Calculated properties

monoclinic C18H16S2 in #14 / r2SCAN+D3(BJ) / lattice parameter a 12.10 Å / length of lattice vector b 7.872 Å / unit-cell parameter c 7.786 Å / D_calc 1.399 g/cc / ⟨dNN⟩ 1.191 Å / conventional-cell β 108.4 °
orthorhombic Hf3SnO8 in #65 / r2SCAN meta-GGA / calculated band gap 2.7 eV
Ba2MnCrO6 in Fm-3m, at 10 GPa / PBEsol+DMFT / largest long-lived d-shell local moment in the paramagnetic state 2.777 μB / maximum short-time (τ = 0) d-shell moment 3.015 μB
C12H6Te6 in C2/c / HSE06+D3(BJ) / calculated band gap 1.3 eV
rhombohedral In4AlP4As in #160, +1% isotropic strain within the (11-20) plane / r2SCAN meta-GGA / electron effective mass 0.08 m_0
monoclinic Sn2BiScSe2S3 in #8, +3.6% equibiaxial strain in (001), other strain components zero / HSE06 hybrid DFT / calculated direct gap Eg,dir 1.183 eV
tetragonal Ba5SrLa2In8 in #139 / HSE06 hybrid DFT / formation energy -0.5 eV/atom
trigonal Ag2Mn2TiSe6 in #162 / DFT (PBEsol) / near-Fermi-level density of states (DOS, window half-width ≈ 0.4 eV) 0.585 states/eV per atom / spin polarization around the Fermi energy 30.05 % / largest local magnetic moment (spin contribution) 3.503 μB
hexagonal Lu3RuGa2Zn3 in #189 / HSE06 hybrid DFT / lowest ω_opt(Γ) (< 0 if imaginary) 47.01 cm-1
tetragonal CsCuBr2 in #129 / PET-OMAD-S (machine-learned potential) / cell volume per atom 30 Å3/atom
AlB3N3As in P-6m2 / SCAN (remark: doubtful: it includes the strain energy of another functional's geometry) / formation energy 1.9 eV/atom
Nb2Mo5 in I4/mmm, -0.8% uniaxial strain along [110] / SG4 / calculated band gap 0.0 eV
anticotunnite Li2O, uniaxial strain ∥ [001]: +0.75% / HSE06 hybrid DFT / calculated direct gap Eg,dir 7.472 eV / energy relative to the unstrained structure 0.057 meV per atom / applied uniaxial stress (σ > 0 for tension) 0.962 GPa
Ga4TaNb3O16 in C2, -3.6% uniaxial strain along [001], other dimensions held / HSE06 hybrid DFT / calculated band gap 5.0 eV
In2BiSb in P-4m2 / HSE06 hybrid DFT / cell volume per atom 37 Å3/atom
orthorhombic Ni3AgCuGa3 in #25 / r2SCAN meta-GGA / near-Fermi-level density of states (DOS, window half-width ≈ 0.2 eV) 0.464 states/eV per atom
cubic RhIn2 in #225 / r2SCAN meta-GGA / lattice parameter a 6.321 Å / D_calc 8.747 g/cc / ⟨dNN⟩ 2.737 Å / d_min(Rh–any atom) 2.737 Å
tetragonal NiPd3 in #129 / DFT (PBEsol) (remark: doubtful: the differences between the cells may be largely numerical noise or rounding) / magneto-crystalline anisotropy energy per atom (positive values indicate an easy axis) 0.006 meV per atom / magnetocrystalline anisotropy constant K (K > 0 for an easy axis) 0.065 MJ/m³
β-tridymite SiO2, +0.75% shear deformation between [11-20] and [0001] / HSE06 hybrid DFT / calculated band gap 7.2 eV; vs experiment: unstrained SiO2 (phase not stated): band gap = 9.0 eV (indirect)
tetragonal Cu3AsTe4 in #121 / PET-MAD-S 1.6 (machine-learned potential) / VRH shear modulus G 19.47 GPa / VRH Young's modulus 52.07 GPa / elastic stiffness constant C11 70.69 GPa / elastic stiffness constant C12 46.02 GPa / elastic stiffness constant C13 44.29 GPa / elastic stiffness constant C33 68.31 GPa
tetragonal HgCu5 in #123 / r2SCAN+D4+SOC / cell volume per atom 13 Å3/atom
cubic LiNbPtZn in #216 / DFT (PBEsol) (remark: doubtful) / average electronic part of the relative permittivity 27.46 / static refractive index n(0) averaged over directions 5.240
tetragonal ScCu2O4 in #88 / HSE06 hybrid DFT / net magnetic moment μ 0.1 μB per atom
orthorhombic Al7Ni5 in #25 / HSE12s / near-Fermi-level density of states (DOS, window half-width ≈ 0.4 eV) 0.323 states/eV per atom